Simulation summary

r2SCAN predicts that La4Zn3Al (space group R-3m) has a product of resistivity and electron mean free path along the least favourable axis of 18.6 ×10⁻¹⁶ Ω m².
r2SCAN gives Sc₄P₃Se (space group Cmmm, #65) a product of resistivity and electron mean free path along the least favourable axis of 22.9 ×10⁻¹⁶ Ω m².
r2SCAN gives ScTl (space group P4/mmm) a product of resistivity and electron mean free path along the least favourable axis of 21.5 ×10⁻¹⁶ Ω m².
r2SCAN gives Ni₃CuSi₆ (space group R-3m, #166) a product of resistivity and electron mean free path along the least favourable axis of 48.8 ×10⁻¹⁶ Ω m².
r2SCAN gives Y2Pt (space group C2/m) a product of resistivity and electron mean free path along the least favourable axis of 57.3 ×10⁻¹⁶ Ω m².
r2SCAN predicts that Sc₃Rh₂IrSn₃ (space group P-62m, #189) has a product of resistivity and electron mean free path along the least favourable axis of 19.7 ×10⁻¹⁶ Ω m².
r2SCAN gives ScMgPt₄Ga₂ (space group P4/mmm, #123) a product of resistivity and electron mean free path along the least favourable axis of 77.3 ×10⁻¹⁶ Ω m².
r2SCAN predicts that Ca2Zn3In (space group Fmmm) has a product of resistivity and electron mean free path along the least favourable axis of 17.6 ×10⁻¹⁶ Ω m².
r2SCAN predicts that Mn2Ni5Ge (space group Pbam) has a product of resistivity and electron mean free path along the least favourable axis of 21.3 ×10⁻¹⁶ Ω m² and a current spin polarization of 84 %.
r2SCAN predicts that Ag₄SeF₃ (space group I4/mmm, #139) has a product of resistivity and electron mean free path along the least favourable axis of 44.2 ×10⁻¹⁶ Ω m².
r2SCAN gives Y₆PS₅ (space group C2/m, #12) a product of resistivity and electron mean free path along the least favourable axis of 17.4 ×10⁻¹⁶ Ω m².
r2SCAN gives CuAl (space group P-6m2, #187) a product of resistivity and electron mean free path along the least favourable axis of 14.2 ×10⁻¹⁶ Ω m².
r2SCAN predicts that Hf2Ti3Ir (space group P63/mmc) has a product of resistivity and electron mean free path along the least favourable axis of 18.4 ×10⁻¹⁶ Ω m² and a current spin polarization of -42 %.
r2SCAN predicts that Sc₂NiCuC (space group P4/mmm, #123) has a product of resistivity and electron mean free path along the least favourable axis of 13.3 ×10⁻¹⁶ Ω m².
r2SCAN predicts that Cu₃Au₇Al₂ (space group P-1, #2) has a product of resistivity and electron mean free path along the least favourable axis of 20.3 ×10⁻¹⁶ Ω m².
r2SCAN gives Sc₃N₂S (space group P-3m1, #164) a product of resistivity and electron mean free path along the least favourable axis of 90.8 ×10⁻¹⁶ Ω m².
r2SCAN predicts that Sc₂Ni₃Ge (space group R-3m, #166) has a product of resistivity and electron mean free path along the least favourable axis of 16.3 ×10⁻¹⁶ Ω m².
r2SCAN predicts that LaY₂Ru (space group Pnma, #62) has a product of resistivity and electron mean free path along the least favourable axis of 36.0 ×10⁻¹⁶ Ω m² and a current spin polarization of 4 %.
r2SCAN predicts that Ca₄Ag₅Zn₂ (space group P2/m, #10) has a product of resistivity and electron mean free path along the least favourable axis of 18.7 ×10⁻¹⁶ Ω m².
r2SCAN+rVV10 gives Ca12P5N2 (space group C2/m) a product of resistivity and electron mean free path along the least favourable axis of 167 ×10⁻¹⁶ Ω m² and a current spin polarization of 56 %.
r2SCAN predicts that BaCu₂In₃ (space group P6/mmm, #191) has a product of resistivity and electron mean free path along the least favourable axis of 15.8 ×10⁻¹⁶ Ω m².
r2SCAN predicts that Ba₅Ge₃ (space group P4/ncc, #130) has a product of resistivity and electron mean free path along the least favourable axis of 292 ×10⁻¹⁶ Ω m².
r2SCAN gives Pd₅SnTe (space group P4/mmm, #123) a product of resistivity and electron mean free path along the least favourable axis of 12.5 ×10⁻¹⁶ Ω m².
r2SCAN gives Sr2Ag3AuZn4 (space group P-4m2) a product of resistivity and electron mean free path along the least favourable axis of 22.3 ×10⁻¹⁶ Ω m².